Within RPA@PBEsol, Co2HfGa (space group #123) (remark: doubtful: it includes the strain energy of another functional's geometry) is found to have a mixing energy relative to CoGa and CoHf in the Pm-3m structure of -66.78 meV/atom.